Computed values

formula; case; functional; remark; result
N replacing one Si atom near the interface of the HfO2/Si(001) stack after H addition; 1.8 Å into the Si from interface 1, the upper (001) face of Si against HfO2; DFT-HSE06; "one site in one model; the passivant doesn't stay bonded at the defect; this method missed its lab check"; Fermi contact coupling of 29Si at the atom carrying the most spin, charge state -1 -243.8 MHz
nitrogen on the silicon site near the SiO2/silicon(001) interface; 1.5 Å into the Si from interface 2, at a site bonded to 2 O + 2 Si; DFT-HSE06; "one site in one model; this method missed its lab check"; Fermi contact coupling of 29Si at the atom carrying the most spin, charge state -2 -379.8 MHz
regular Si-Si bond with added H near the interface of SiO2 on relaxed Si0.25Ge0.75(001); 0.7 Å into the Si0.25Ge0.75 from interface 2; DFT-HSE06; "one site in one model; this method missed its lab check"; Fermi contact coupling of 29Si at the atom carrying the most spin, charge state 0 -436.2 MHz
N replacing one Si atom near the interface of the Si2N2O/Si(001) stack after H addition; 3.9 Å into the Si from interface 1; DFT-HSE06; "one site in one model; this method missed its lab check"; Fermi contact coupling of 29Si at the atom carrying the most spin, charge state +1 -251.7 MHz
oxygen vacancy near the Al2SiO5/GaN(0001) interface; 3.3 Å into the amorphous Al2SiO5 from interface 2, the N face, (000-1), of GaN against Al2SiO5, at a site bonded to 1 Al + 1 Si; DFT-HSE06; "one site in one model; this method missed its lab check"; Fermi contact coupling of 29Si at the atom carrying the most spin, charge state +1 -625.1 MHz
carbon interstitial near the interface of nitrided SiO2 on polar 4H-SiC surfaces; 1.8 Å into the amorphous SiO2 from interface 1, the Si face, (0001), of 4H-SiC against nitrided SiO2, bonded to 1 C + 1 H at charge +2, bonded to 1 C + 2 Si at charge -2; DFT-HSE06; "one site in one model; this method missed its lab check"; Fermi contact coupling of 29Si at the atom carrying the most spin, charge state -1 -595.2 MHz
In dangling bond (backed by two As and two O) with Si in place of the In near the interface of Al2O3 on In-terminated InAs(001); 1.0 Å into the InAs from interface 1, the upper cation-terminated (001) face of InAs against Al2O3; DFT-HSE06; "one site in one model; this method missed its lab check"; Fermi contact coupling of 29Si at the atom carrying the most spin, charge state +1 -688.7 MHz
F-decorated O vacancy near the interface of amorphous Al2O3 on amorphous SiO2; 1.7 Å into the amorphous SiO2 from interface 1; DFT-HSE06; "one site in one model; this method missed its lab check"; Fermi contact coupling of 29Si at the atom carrying the most spin, charge state 0 -503.8 MHz